BaW2O6 [C2/m], V substituting for W, 1 in 8
functional: optB88-vdW
remark: doubtful: it includes the strain energy of another functional's geometry
substitution energy E_sub: -0.32 eV

Cs3RbAg2PAs [Pm]
functional: r²SCAN
remark: doubtful
conduction-band effective mass: 0.45 m_0

Cs2TcF6 [P-3m1], (11-20) slab, t_film = 12.4 Å
functional: GGA-PBEsol
remark: doubtful: the average over energy may be far from the value at the Fermi level itself, and can even change the other way
mean density of states in a window of roughly ±0.2 eV centred on E_F: 1.828 states/eV per atom

MgZr3 [Pmmn]
functional: PET-OMAD-S (machine-learned potential)
cell volume per atom: 21.8 Å3/atom

Rb2NaMnO4 [P21/m], (010) surface, 11.9 Å film
functional: r²SCAN+rVV10
remark: doubtful: it includes the strain energy of another functional's geometry
specific surface energy: 0.48 J m-2

FeCo7Ni2 [P3m1], point defect Zn(Co) (site 3 of 7), 14.3% Zn doping
functional: LDA
remark: doubtful
total magnetic moment per cell: 12.5 μB

AlB2-type chromium diboride [P6/mmm], (11-20) slab, t_film = 5.9 Å
functional: GGA-PBEsol
workfunction: 5.61 eV
expt.: CrB2 (hexagonal, P6/mmm): work function 3.4 eV

TaPt2, (001) slab, approximately 10 Å thick, with Ag on the outermost Pt sites
functional: optB86b-vdW
workfunction: 5.05 eV